1. a-SiO₂ with 4.1 surface OH sites per nm², band of the O-H stretch of hydrogen-bonded OH bonded to Si (one mode per cell) at the reacting site after the step O-H* + O-HfBr3* → (O)2HfBr2* + HBr (earlier: HfBr4 binds at O-H and loses Br as HBr), 1.5 nm² supercell: r2SCAN+rVV10 (remark: such values missed their lab check in r2SCAN+rVV10; one small patch, and a learned potential made the glass; the product may have lower forms; rough for a hydrogen-bonded group) anharmonic frequency (Morse estimate) 3342 cm⁻¹